β-Ga₂O₃:Cl (C2/m) with [Cl] = 1.6×10²¹ cm⁻³ (2.78% of the O sites), charge-neutral periodic doping, site bonded to 3 gallium atoms (1 tetrahedral), cell fixed to the undoped r2SCAN lattice, dopant site symmetry m, no spin-orbit interaction by DFT (r2SCAN) (remark: the same calculation in HSE06 missed its lab check) -> electron optical effective mass along a from the rigid bands of the pristine host at equal carrier density 0.501 m0, rigid-band optical effective mass of the undoped host along the b axis at the same electron density 0.479 m0, optical mass for E ⊥ ab in the rigid-band model of the undoped crystal at matched electron density 0.475 m0
C2/m β-Ga₂O₃ with 2.5% Ce substitution on the Ga sublattice (9.5×10²⁰ dopants/cm³), neutral dopants periodically arranged on sites with 6-fold oxygen coordination, undoped lattice constants from r2SCAN, SOC omitted by LAK on r2SCAN geometries (remark: the same calculation in HSE06 missed its lab check; dopant states pin the Fermi level, so the carrier count is an estimate) -> electron optical effective mass along a from the rigid bands of the pristine host at equal carrier density 0.344 m0, rigid-band optical effective mass of the undoped host along the b axis at the same electron density 0.341 m0, optical mass for E ⊥ ab in the rigid-band model of the undoped crystal at matched electron density 0.332 m0
β-Ga2O3 (C2/m) with Br on 2.78% of the O sites (1.6×10²¹ cm⁻³), periodic array of neutral dopants, site beside 3 Ga (1 of them tetrahedral), at the undoped r2SCAN lattice, no spin-orbit coupling by TASK on r2SCAN geometries (remark: the same calculation in HSE06 missed its lab check; forms that distort the whole host were lower) -> electron optical effective mass along a from the rigid bands of the pristine host at equal carrier density 0.517 m0, rigid-band optical effective mass of the undoped host along the b axis at the same electron density 0.482 m0, optical mass for E ⊥ ab in the rigid-band model of the undoped crystal at matched electron density 0.480 m0
β-Ga₂O₃:Cl (C2/m) with [Cl] = 3.2×10²¹ cm⁻³ (5.56% of the O sites), periodic array of neutral dopants, site beside 3 Ga (1 of them tetrahedral), at the undoped r2SCAN lattice, no spin-orbit coupling by DFT (r2SCAN) (remark: the same calculation in HSE06 missed its lab check) -> electron optical effective mass along a from the rigid bands of the pristine host at equal carrier density 0.625 m0, rigid-band optical effective mass of the undoped host along the b axis at the same electron density 0.583 m0, optical mass for E ⊥ ab in the rigid-band model of the undoped crystal at matched electron density 0.574 m0
β-Ga₂O₃:F (C2/m) with [F] = 1.6×10²¹ cm⁻³ (2.78% of the O sites), charge-neutral periodic doping, site bonded to 3 gallium atoms (1 tetrahedral), cell fixed to the undoped r2SCAN lattice, dopant site symmetry m, no spin-orbit interaction by DFT (r2SCAN) (remark: the same calculation in HSE06 missed its lab check; another form is close in energy, and other methods may prefer it) -> electron optical effective mass along a from the rigid bands of the pristine host at equal carrier density 0.501 m0, rigid-band optical effective mass of the undoped host along the b axis at the same electron density 0.479 m0, optical mass for E ⊥ ab in the rigid-band model of the undoped crystal at matched electron density 0.475 m0
β-Ga₂O₃:Zr (C2/m) with [Zr] = 3.2×10²¹ cm⁻³ (8.33% of the Ga sites), neutral dopants periodically arranged on sites with 6-fold oxygen coordination, undoped lattice constants from r2SCAN, SOC omitted by TASK on r2SCAN geometries (remark: the same calculation in HSE06 missed its lab check; dopant states pin the Fermi level, so the carrier count is an estimate) -> electron optical effective mass along a from the rigid bands of the pristine host at equal carrier density 0.595 m0, rigid-band optical effective mass of the undoped host along the b axis at the same electron density 0.544 m0, optical mass for E ⊥ ab in the rigid-band model of the undoped crystal at matched electron density 0.547 m0
β-Ga2O3 (C2/m) with Sn on 2.5% of the Ga sites (9.5×10²⁰ cm⁻³), periodic array of neutral dopants, site beside 6 O, at the undoped r2SCAN lattice, no spin-orbit coupling by HSE06 on r2SCAN geometries (remark: this method missed its lab check) -> electron optical effective mass along a from the rigid bands of the pristine host at equal carrier density 0.424 m0, rigid-band optical effective mass of the undoped host along the b axis at the same electron density 0.410 m0, optical mass for E ⊥ ab in the rigid-band model of the undoped crystal at matched electron density 0.405 m0
β-Ga2O3 (C2/m) with Zr on 4.17% of the Ga sites (1.6×10²¹ cm⁻³), periodic array of neutral dopants, site beside 6 O, at the undoped r2SCAN lattice, site symmetry m, no spin-orbit coupling by DFT (r2SCAN) (remark: the same calculation in HSE06 missed its lab check) -> electron optical effective mass along a from the rigid bands of the pristine host at equal carrier density 0.501 m0, rigid-band optical effective mass of the undoped host along the b axis at the same electron density 0.479 m0, optical mass for E ⊥ ab in the rigid-band model of the undoped crystal at matched electron density 0.475 m0